Calculations on AgAuGeSe$_{3}$ (Cc) with DFT-r2SCAN yield a ΔE$_{f}$ of -0.23 eV atom⁻¹.
Calculations on Hf2OsRh (P4/mmm) with DFT-r2SCAN yield a ΔE$_{f}$ of -0.85 eV atom⁻¹.
With r²SCAN+U, we obtain for Na3Li3Fe3(PO4)4 (I213) a ΔE$_{f}$ of -2.33 eV atom⁻¹.
Calculations on SrY$_{3}$Te$_{4}$ (R3m) with r²SCAN+rVV10 yield a ΔE$_{f}$ of -1.64 eV atom⁻¹.